Computed values

## Si, vacancy–fluorine complex (V$_{\mathrm{Si}}$–F$_{\mathrm{i}}$), charge-state-specific ground-state geometry
r2SCAN results
charge-state transition level (+/0) referenced to the VBM: 0.21 eV
d(E$_T$ − E$_V$)/dp, +1/0 level: -36 meV/GPa
pressure coefficient of E$_C$ − ε(+1/0): 18 meV/GPa

## amorphous SiO$_2$ surface bearing 1.4 free OH groups per square nanometer, etch step (*O)3Si(OH) + HF(g) + HF(g) → (*O)3SiF + HF(g) + H2O(g) (HF replacing OH, with a second HF as the proton's relay), Si site with initial Si-O bond lengths of 1.62, 1.64, 1.64 and 1.66 Å, cleavage of the 1.62 Å bond, 1.45 nm² surface cell
transition-state theory on r2SCAN+rVV10 results
remark: this method missed its lab check on barriers; one patch of a glass that a learned potential made; one site of one small amorphous model; other bonds change too; the surface is metastable, as it has a lower form
decadic logarithm of the barrier-crossing rate constant in s⁻¹ from the adsorbed state at 25 °C: 2.2
decadic logarithm of the barrier-crossing rate constant in s⁻¹ from the adsorbed state at 250 °C: 6.1
decadic logarithm of the barrier-crossing rate constant in s⁻¹ from the adsorbed state at 600 °C: 8.0

## lanthanum-doped Al$_{0.75}$Sc$_{0.25}$N, hexagonal BN-like polymorph with planarity enforced, 16.7% cation-site doping, epitaxial constraint: wurtzite-phase (0001), biaxial strain +2%, single quasirandom configuration, Al$_{28}$Sc$_{12}$La$_8$N$_{48}$
r2SCAN+rVV10 results
effective coordination number (ECN) of N: 3.2
average bond length of N: 1.952 Å

## unsupported (101) nanosheet comprising 6 cationic layers of t-HfO$_2$ (P42/nmc), indexing cell 3.6 × 3.6 × 5.2 Å, adsorbates: none, defects per 45 Å² cell: 2 La_Hf and 1 V_O, dopant location: middle layers
r2SCAN+rVV10 results
remark: not checked against measurements; includes the doped film's leaving its phase
average effective coordination number (ECN) of lanthanum atoms: 7.75
average La bond length: 2.447 Å
average net Bader charge per La atom: 2.16 e
minimum distance between lanthanum atoms: 3.67 Å
closest La-to-O-vacancy distance: 4.03 Å
mean bond-vector change far from the dopant atoms: 0.51 Å